DFT results

With r²SCAN, we obtain for a Sn atom occupying an Al lattice site (site 3 of 4) in Al<sub>4</sub>NP<sub>3</sub> [Cm] (1 in 16) a substitutional energy of 2.50 eV.
Calculations on a Rb atom occupying a K lattice site (next to 4 K, 3 Mg and 4 Sn) in ordered K<sub>2</sub>Mg<sub>0.5</sub>Cd<sub>0.5</sub>Sn [P-6m2] (1 in 16) with HSE06 yield a substitutional energy of 0.14 eV.